Simulation summary

formula  space group  functional  result  experiment
SrSn2Cl6·5H2O  C2/c  r2SCAN+rVV10  nearest neighbours (O–H) 0.97 Å; nearest neighbours (H–Cl) 2.17 Å; nearest neighbours (Sr–O) 2.50 Å; nearest neighbours (Sn–Cl) 2.61 Å  -
Zr5Co4Ni  P4/mmm  r²SCAN  nearest neighbours (Zr–Co) 2.77 Å; nearest neighbours (Zr–Ni) 2.77 Å  -
MnRhVSe4  P1  r²SCAN  hole mass (at 11° from [1−1−1]) 1.1 m_e; hole mass (at 6° from [01−1]) 3.0 m_e; hole mass (at 18° from the normal to the bc plane) 5.0 m_e  -
SrCu2O3  Cmmm  r²SCAN  electron mass (along b) 1.8 m_e; electron mass (along a) 2.6 m_e; electron mass (along c) 27 m_e  -
hexagonal MnScO3  -  HSE06  sizes of the largest moments within atomic spheres (Mn) 3.24 μB  ordered moment 4 μB (hexagonal YMnO3 type, for Mn, approximate, neutron diffraction)
Sr2Pd3AgIn4  P-4m2  r²SCAN  field gradient Vzz (Sr) -0.49 ×10²¹ V/m²; field gradient's asymmetry (Sr) 0.61; quadrupole coupling size (Sr) 3.60 MHz; highest NQR line (Sr) 0.582 MHz; field gradient Vzz (Ag) 8.44 ×10²¹ V/m²; field gradient's asymmetry (Ag) 0.00  -
Cs2GeI2Br2  I4/mmm  r2SCAN+rVV10  distance to the next valence band 1.23 eV  -
Sc2ZrTe4  C2/m  r2SCAN+rVV10  volume 28 Å³ per atom  -